First-principles data

Crystal, Symmetry, System, Functional, Remark, Result, experiment
cubic GaIn3N4, P-43m, "Cd_Ga, sublattice concentration 1/4", PBEsol+D3, doubtful: it includes the strain energy of another functional's geometry, ΔE_sub 2.84 eV, -
orthorhombic Si2CGe, Pmm2, "Sb_Si (next to 2 Ge and 2 Si), sublattice concentration 1/16", PBE+rVV10L, doubtful: it includes the strain energy of another functional's geometry, ΔE_sub 1.42 eV, -
Th3Si2, P4/mbm, "(101) surface, 3.6 Å film", PBEsol, -, vacuum work function 3.23 eV, -
trigonal GaAlNP, P3m1, "(11-20) facet, film thickness 7.0 Å", PBEsol, -, surface energy σ 0.45 J m⁻², -
orthorhombic TaW, Cmmm, -, AM05, doubtful: it includes the strain energy of another functional's geometry, ΔEf -0.05 eV atom⁻¹, -
MoNbS2Se2, P-6m2, "Cl substituting for Se, 12.5% Cl", PBE+D3(BJ), -, lattice parameter a 3.278 Å; c 12.13 Å; mean dopant–neighbour distance over the 3 closest atoms 2.457 Å; ΔV_atom/V_atom -1.404 %, -
diamond-cubic Ge, Fd-3m, "(111) surface, 13.1 Å film, hydrogen-capped", WC, -, valence band maximum below the vacuum level 4.37 eV, -
hexagonal ScSn3, P63/mmc, "(0001) facet, film thickness 5.6 Å", r2SCAN, doubtful, mean density of states in a window of roughly ±0.2 eV centred on EF 0.501 states/eV per atom, -
orthorhombic MgAu2SiS4, Pmn21, "two-dimensional crystal, 1L nanosheet", PBE+D3(BJ), -, cleavage energy 0.46 J m⁻², -
orthorhombic Hf2SiGeO8, Immm, -, PBE, -, static k value 23.2, -
FeB-type zirconium monosilicide, -, "(100) facet, film thickness 13.9 Å", AM05, -, vacuum work function 2.55 eV, -
monoclinic InGaAlP3, Cm, "(010) facet, film thickness 4.0 Å", PET-OMat-S+D3(BJ) (machine-learned potential), -, surface energy σ 0.82 J m⁻², -
orthorhombic TaNbP2, Imm2, biaxial ε∥ = +0.5% on (010) ≡ {100}_tet, PBEsol, -, computed highest occupied to lowest unoccupied eigenvalue gap 0.000 eV, -
β-quartz GeO2, P6222, -, revPBE, doubtful: it includes the strain energy of another functional's geometry, ΔEf -1.36 eV atom⁻¹, GeO2 (phase not stated): formation enthalpy = -580 kJ/mol (298 K)
trigonal Au2Ag, P-3m1, "(0001) facet, film thickness 7.0 Å", r2SCAN+rVV10, -, mean density of states in a window of roughly ±0.2 eV centred on EF 0.280 states/eV per atom, -
wolframite indium tantalate, -, "(010) facet, film thickness 17.4 Å", r2SCAN, doubtful: it includes the strain energy of another functional's geometry, surface energy σ 0.97 J m⁻², -